DFT results

DFT-r2SCAN predicts that orthorhombic Sc2MgNi2 [Immm] has a formation energy of -0.3 eV per atom. r2SCAN+rVV10 gives monoclinic TlOsH2Br8 [C2/m] an electrons per atom (filled shells, Tl 6s) of 1.9, a band centre from the valence band top (filled shells, Tl 6s) of -3.72 eV, an electrons per atom (filled shells, Tl 6p) of 0.8, an electrons per atom (filled shells, Os 5d) of 6.1, a band centre from the valence band top (filled shells, Os 5d) of -3.61 eV and an electrons per atom (filled shells, H 1s) of 0.6.